DFT results

1. the gas-phase dissociative electron attachment e⁻ + GeI3 → GeI2 + I⁻: ωB97M-V//ωB97X-D3(BJ) (remark: not checked against measurements) thermochemical threshold energy at 0 K -1.97 eV
2. face-centered cubic lead: TASK (remark: not checked against measurements; the lattice has imaginary phonons at 295 K in one or more functionals) ballistic conductance per area (across the (001) plane) 0.948 ×10¹⁵ S/m², ballistic conductance per area (across the (110) plane) 0.858 ×10¹⁵ S/m², ballistic conductance per area (across the (111) plane) 0.906 ×10¹⁵ S/m², ballistic conductance per area (mean over all planes) 0.905 ×10¹⁵ S/m²
3. rhombohedral Al$_2$O$_3$ (alumina) (space group #167), corundum-type structure, in tension along [10-1-1], other stresses relaxed: r2SCAN meta-GGA strain energy (at 1% tensile strain) 1.0 meV/atom, strain energy (at 2.5% tensile strain) 5.9 meV/atom, strain energy (at 5% tensile strain) 21.8 meV/atom, strain energy (at 7.5% tensile strain) 44.4 meV/atom, strain energy (at 8.8% tensile strain) 57.1 meV/atom, strain energy (at 10% tensile strain) 70.1 meV/atom
4. cyclo[CH(SiI)CHCHCHCH] adsorbed on Co/Si-terminated CoSi(100): rev-vdW-DF2 net Bader charge on the adsorbate -0.55 e, work function change on adsorption (one adsorbate per 1.17 nm²) -0.51 eV, highest harmonic wavenumber of the adsorbate 3094 cm-1
5. the gas-phase dissociative electron attachment e⁻ + In(SiCl3)Cl2 → In(SiCl3)Cl + Cl⁻: PBE0-D3(BJ)//ωB97X-D3(BJ) (remark: not checked against measurements) thermochemical threshold energy at 0 K 0.21 eV
6. cleavage of the Hf–O bond by aqueous F⁻ in the Hf(OH)$_3$-OHf(OH)$_3$ cluster model of HfO$_2$, no further explicit waters, etchant at 1 mol/L, a path on which the metal first binds the new group: r2SCAN-D4/SMD//B3LYP-D4 (remark: this method missed its lab check; includes the metal's uptake of water; the metal may hold too few waters; with so few waters the separated reactants lie too high, so the etchant seems too reactive; forms with a further bridge, which can be much lower, were left out) Gibbs energy of the product complex relative to the separated reactants (25 °C) -19.5 kJ/mol
7. CH/Rh(211), 1.07 nm² cell: optB88-vdW//rev-vdW-DF2 mean formation energy per adsorbate (0.9 per nm², against CH4(g) and H2(g)) 0.65 eV, mean formation energy per adsorbate (3.7 per nm², against CH4(g) and H2(g)) 0.65 eV, mean formation energy per adsorbate (5.6 per nm², against CH4(g) and H2(g)) 0.67 eV, mean formation energy per adsorbate (7.5 per nm², against CH4(g) and H2(g)) 0.77 eV, mean formation energy per adsorbate (9.4 per nm², against CH4(g) and H2(g)) 0.91 eV, mean formation energy per adsorbate (11.2 per nm², against CH4(g) and H2(g)) 1.03 eV
8. monoclinic hafnium oxide (space group #14), Te-on-O substitution, on the O site with 3 Hf neighbours at a mean 2.08 Å, net spin 1 μB at charge +3 and 0 μB at charge +2, in a metastable form at charge +3: HSE06 hybrid DFT (remark: it has rearranged away from the named sites; one charge is never the lowest (negative U); the host also self-traps holes; such values missed their lab check) emission width at 0 K (hole capture at charge +2) 0.48 eV
9. cubic C (carbon) (space group #227), in tension along [110], other stresses relaxed: r2SCAN meta-GGA (remark: not checked against measurements; approximate; only a few wavevectors were tested) true stress at the first instability (an elastic one) 117.4 GPa, engineering tensile strain at the first instability 19.6 %
10. a-Si$_3$N$_4$ with an areal density of 4.3 per nm² for NH$_2$ and 4.3 per nm² for NH, reaction [C4H10N]H* + Hf(NMe2)4 → [C4H10N]Hf(NMe2)3* + HNMe2 (Hf(NMe2)4 = tetrakis(dimethylamido)hafnium) at a full inhibitor layer of butylamine (bound by BuNH2 → C4H11N*; 1.7 per nm²), less one molecule per cell,, 1.16 nm² cell: r2SCAN+rVV10 (remark: one patch of a glass that a learned potential made; the slab has a lower form) reacting H-N distance at the transition state (shorter of two) 1.30 Å, reacting H-N distance at the transition state (longer of two) 1.32 Å, reacting Hf-N distance at the transition state (shorter of two) 2.18 Å, reacting Hf-N distance at the transition state (longer of two) 3.75 Å
11. hydroxylated monoclinic ZrO2(-111), with 4.5 bridging OH per nm², Si atom (in SiH2; bonded to 2 H, and to 2 O of the surface) of reacted SiH2Cl2 (split into SiH2 (on O) and 2 × Cl (on Zr)), coverage 0.75 per nm²: HSE06 ΔSCF on r2SCAN+rVV10 geometries (remark: not checked against measurements; other products may be lower) core-level Si 2p3/2 binding-energy shift (relative to Si bonded to 2 H and 2 Cl in gaseous SiH2Cl2) -2.47 eV
12. cubic RuAl (ruthenium aluminide) (space group #221), H hopping between interstitial positions: RPBE on rescaled r2SCAN geometries (remark: not checked against measurements) migration barrier for diffusion in three dimensions (without zero-point energy) 0.19 eV, migration barrier for diffusion in three dimensions (with zero-point energy from r2SCAN) 0.13 eV
13. PbO + F channel of gas-phase PbOF dissociation: r2SCAN-D4//ωB97X-D3(BJ) (remark: not checked against measurements) bond dissociation energy at 0 K 2.98 eV
14. (10$\bar{1}$4)-oriented NiCl$_2$ surface, reaction Ni(NMe3)2* + 2 Cl* → Ni vacancy + NiCl2(NMe3)2(g) at a top Ni atom (originally bonded to 5 Cl), 1.44 nm² cell: rev-vdW-DF2//r2SCAN+rVV10 (remark: not checked against measurements) desorption energy of the etch product 1.54 eV
15. neutral Cr atom interacting with a neutral Pb atom in vacuum, lowest electronic state found, relative to the separate atoms: scalar-relativistic CCSD(T) (remark: not checked against measurements; less sure, as one determinant describes the pair poorly) interaction energy (0.5 Å apart) 2533.7 eV
16. clean Al(111) surface, surface Al atom (bonded to 6 Al, and to Cl of the adsorbate; 0.3 Å above the adsorbate-free surface's top heavy atom) beside the adsorbed product of the step MoCl5 → MoCl4* + Cl*, coverage 0.91 per nm²: r2SCAN+rVV10 (remark: the product may have lower forms) shortest bond length Al-Al 2.82 Å, longest bond length Al-Al 2.87 Å, bond length Al-Cl (to the adsorbate) 2.18 Å
17. clean Cu(111) surface, reaction HfCp(NMe2)3 → C11H22HfN3* + H* (by C-H scission; HfCp(NMe2)3 = (cyclopentadienyl)tris(dimethylamido)hafnium) at a full inhibitor layer of aniline (bound by aniline → C6H6N* + ½ H2; 5.4 per nm²), less one molecule per cell,, 1.48 nm² cell: r2SCAN+rVV10 (remark: not checked against measurements; a product has no bond to the surface, and might desorb) reaction energy (from the separated reactants to the adsorbed products) 0.09 eV
18. Ti-doped Pbcn Hf$_{0.5}$Zr$_{0.5}$O$_2$ (6.25 cat.% Ti), clamped to the polar phase's (001) plane at 0% biaxial strain, in its own lowest orientation, one quasi-random Hf15Zr15Ti2O64 cell: r2SCAN+rVV10 (remark: not checked against measurements) shortest edge of the pseudocubic cell 5.019 Å, middle edge of the pseudocubic cell 5.243 Å, longest edge of the pseudocubic cell 5.582 Å
19. elementary step cyclo[CH(SiI)CHCHCHCH]_ads → Cp_ads + SiI_ads at the silicon-terminated CoSi$_2$(111) surface: harmonic transition-state theory on r2SCAN+rVV10//rev-vdW-DF2 (remark: the same calculation in rev-vdW-DF2 missed its lab check on barriers) log10 of the forward rate constant in s⁻¹ (200 °C) 7.4, log10 of the forward rate constant in s⁻¹ (300 °C) 8.6, log10 of the forward rate constant in s⁻¹ (400 °C) 9.5, log10 of the backward rate constant in s⁻¹ (300 °C, per site at unit coverages) 4.6
20. the gas-phase reaction TiCl4(thf) → TiCl4 + THF, thf: tetrahydrofuran: ωB97M(2)//PBE0-D3(BJ) (remark: not checked against measurements) bond dissociation enthalpy at 298 K 58.9 kJ/mol
21. the (41-51) twin boundary in WC-type MoP: RPBE (remark: not checked against measurements) work of separation 2.43 J/m²
22. OH-covered Cu$_2$O(100) (5.6 bridging OH per nm²), a model for native Cu oxide, reaction O-H* + HfCl4 → O-HfCl3* + HCl at a full inhibitor layer of 3-hexyne (bound by hexyne + H* → C6H11*; 2.8 per nm²), less one molecule per cell,, 1.43 nm² cell: HSE06-D3(BJ)//r2SCAN+rVV10 (remark: not checked against measurements; an unconfirmed saddle; other bonds change too) transition-state energy (relative to the separated reactants) -1.24 eV, activation barrier (from the adsorbed state) -0.04 eV, shift of the transition-state energy by the inhibitor (inhibited less uninhibited surface, each at its best site) -0.31 eV
23. an intermediate of the gas-phase ligand exchange RhCl(CO)2 + Al(N(CH3)2)3 → Rh(N(CH3)2)(CO)2 + Al(N(CH3)2)2Cl, singlet, with both the old and the new bonds: PW6B95-D3(BJ)//ωB97X-D3(BJ) (remark: not checked against measurements) enthalpy at 298 K relative to the separated reactants -232.2 kJ/mol
24. gaseous GeMe2(iPr), name: isopropyldimethylgermanium: B2GP-PLYP-D3(BJ)//ωB97X-D3(BJ) (remark: not checked against measurements) vertical ionization energy 7.06 eV, adiabatic ionization energy 6.14 eV, vertical electron affinity 0.52 eV, adiabatic electron affinity 1.26 eV, anion vertical detachment energy 1.76 eV
25. TS1 for Ga–P bond cleavage in Ga(OH)$_2$(H$_2$O)-PH$_2$ (GaP cluster model) by aqueous OH⁻, 2 further explicit waters, etchant at 1 mol/L, hydrolysis; at this point: Ga-O forms and Ga-P breaks: B3LYP-D4/C-PCM Ga-P distance (bond to the leaving group) 3.252 Å, magnitude of the imaginary frequency 114 cm-1, Ga-O distance (forming bond) 1.995 Å, angle between the forming bond and the bond to the leaving group 72 degrees
26. rutile tin dioxide (space group #136), N–H complex (N$_{\mathrm{O}}$–H$_{\mathrm{i}}$), in its lowest form at each charge: DD-r2SCAN (remark: not checked against measurements) lowest principal value of the elastic dipole (positive if it expands the crystal) (charge 0) 3.2 eV, middle principal value of the elastic dipole (positive if it expands the crystal) (charge 0) 4.4 eV, highest principal value of the elastic dipole (positive if it expands the crystal) (charge 0) 7.2 eV
27. thermal ALD of NiSi on Ni/Si-terminated NiSi(111) from NiCp2, then Si2Cl6, then H2, doses: 10 Pa for 2 s then 100 Pa for 10 s then 100 Pa for 10 s, with 5 s purges: a mean-field microkinetic model on r2SCAN+rVV10//rev-vdW-DF2 (worse than guessing on published processes) (remark: this model missed its lab check; the model has no sink for the precursor's carbon, so any that stays limits growth; no growth of NiSi; that may be false, as this functional puts deposition too far uphill) net Ni growth per cycle (100 °C) 0.00 atoms/nm², net Si growth per cycle (100 °C) 0.00 atoms/nm²
28. van der Waals stack of two oppositely oriented HfS$_2$ monolayers in the AbC AcB arrangement, under a vertical pressure of 2 GPa, sites lettered from the bottom, anions in capitals: rev-vdW-DF2 with spin-orbit coupling (remark: not checked against measurements) mean electrostatic potential at the upper layer's atoms minus the lower's 37.8 mV
29. [ReO$_3$Cl(OH)(H$_2$O)]− in water, octahedral, singlet: B3LYP-D4/C-PCM with 12 explicit outer waters (remark: a species may have a lower form) mean bond length from Re to Cl 2.676 Å, mean bond length from Re to oxo 1.724 Å, mean bond length from Re to hydroxide 2.018 Å, mean bond length from Re to water 2.234 Å, number of hydrogen bonds donated to the outer waters 2, number of hydrogen bonds accepted from the outer waters 6
30. SiCl2N(CH3)2 adsorbed on Si-terminated NiSi2(111): r2SCAN+rVV10//rev-vdW-DF2 (remark: the same calculation in rev-vdW-DF2 missed its lab check) formation energy (against CH4(g), NH3(g), SiH4(g), HCl(g) and H2(g)) -1.17 eV
31. (CH$_3$)$_3$CNH ligand loss from Ta((CH$_3$)$_3$CNH)(NH)* to give Ta(NH)* and (CH$_3$)$_3$CNH* on the N-terminated ε-TaN(10$\bar{1}$1) surface: optB88-vdW//rev-vdW-DF2 (remark: this method puts whole depositions too far uphill) reaction energy (each species adsorbed separately) -0.02 eV
32. gas-phase reaction Te(OtBu)2 + NH3 → Te(NH2)(OtBu) + tBuOH: transition-state theory on PBE0-D3(BJ) (remark: not checked against measurements; the barrier from the reactants' complex may be much higher) log10 of the rate per molecule in s⁻¹ under 100 Pa of the co-reactant (200 °C) -6.7, log10 of the rate per molecule in s⁻¹ under 100 Pa of the co-reactant (300 °C) -5.1, log10 of the rate per molecule in s⁻¹ under 100 Pa of the co-reactant (400 °C) -4.0